First-principles data

ScAlIn2N4 (P2/m), 1 + 1 superlattice; DFT (LDA) (remark: doubtful: it includes the strain energy of another functional's geometry); E_f: -0.88 eV/atom
LiAu3 intermetallic (P63/mmc); PET-MAD-S 1.6 (machine-learned potential); E_f: -0.33 eV/atom
ZrTiMo2N4 (Pmm2), 1 + 1 superlattice; DFT (PBE) (remark: doubtful: it includes the strain energy of another functional's geometry); E_f: -0.87 eV/atom
TiMoSeS (P3m1); DFT (PBE); E_f: -0.70 eV/atom
Ti2AlBi intermetallic (Pmma); DFT (PBE); E_f: -0.07 eV/atom
Li2AgBi (F-43m); PET-OMat-S (machine-learned potential); E_f: -0.35 eV/atom
HfZrAlAsTe2 (P-4m2), 2 + 2 superlattice; DFT (PBE); E_f: -0.77 eV/atom
TaSiC2 (P63mc); rSCAN (remark: doubtful: it includes the strain energy of another functional's geometry); E_f: 0.00 eV/atom
Sc2PBi (R-3m); DFT (PBE); E_f: -1.11 eV/atom
Zn2SeTe (Pmn21); WC (remark: doubtful: it includes the strain energy of another functional's geometry); E_f: -0.50 eV/atom
Li2VSe2 (Fmm2); SevenNet-l3i5 (machine-learned potential); E_f: -0.80 eV/atom
ErThAu2 intermetallic (Pmma), (1,1) superlattice; PET-OMat-S (machine-learned potential); E_f: -0.77 eV/atom
Co2AgPd intermetallic (P-6m2), (4,4) superlattice; DFT (PBE); E_f: 0.27 eV/atom
scandium gallium nitride Sc2GaN3 (I4/mmm); DFT (PBEsol); E_f: -1.40 eV/atom
WMoTi2CN (Imm2), (1,1) superlattice; PET-OMAD-S (machine-learned potential); E_f: -0.72 eV/atom
PbSnPt3TeS (R3m), (1,1) superlattice; DFT (PBE); E_f: -0.30 eV/atom
barium calcium niobium oxide BaCaNb2O6 (Amm2); DFT (r2SCAN); E_f: -3.10 eV/atom
CdMgZn2Se2S2 (P-42m), 2 + 2 superlattice; DFT (PBE); E_f: -0.85 eV/atom
FeCuNi2 (P2/m); RPBE (remark: doubtful: it includes the strain energy of another functional's geometry); E_f: 0.04 eV/atom
NiPdGeSi (Pmm2); rSCAN (remark: doubtful: it includes the strain energy of another functional's geometry); E_f: -0.27 eV/atom
Al2SbAs (Pca21), (2,2) superlattice; PBE+D3(BJ); E_f: -0.22 eV/atom
Al2TeSe, 2D form; r²SCAN+D3(BJ) (remark: doubtful: it includes the strain energy of another functional's geometry); E_f: -0.54 eV/atom
AlBSb2 (P-4m2); MACE-MPA-0 (machine-learned potential); E_f: 0.22 eV/atom
BiSbSTe2, 2D form; MACE-MPA-0+D3(BJ) (machine-learned potential); E_f: -0.20 eV/atom